DFT results

formula & case & method & remark & ECN_av(In) & average nearest-neighbor bond length of In [Å] & average Bader charge of In [e] & minimum distance between indium atoms [Å] & minimum distance r$_{min}$ from In to the O vacancy site [Å] & mean bond-vector change far from the dopant atoms [Å] \\
\hline
freestanding ZrO$_2$ membrane with (001) faces and 6 cation layers, derived from the monoclinic P21/c polymorph & 2×1 cell, bare, doped with 2 In for Zr and 1 O vacancy per 54 Å² cell, dopants in the middle layers & r2SCAN+rVV10 & not checked against measurements; the doped film is only metastable & 5.55 & 2.147 & 1.96 & 3.54 & 2.09 & 0.14 \\